Task: estimate the harmonic transition-state theory on rev-vdW-DF2 result for SiH$_3$N(CH$_3$)$_2$* → N(CH$_3$)$_2$* + SiH$_3$* on Mo$_3$Si(110) with Si termination and a CO precoverage of 3.0 per nm² (1.35 nm² cell) (remark: this method missed its lab check on clean surfaces' barriers; may be too fast, as any rise to the separated fragments isn't counted).
Answer: log10 k$_f$(200 °C) in s⁻¹ -2.8, log10 k$_f$(300 °C) in s⁻¹ 0.0, log10 k$_f$(400 °C) in s⁻¹ 2.0 and log10 of the probability of reaction per impinging gas molecule at 300 °C, provided the layer does not block it -0.1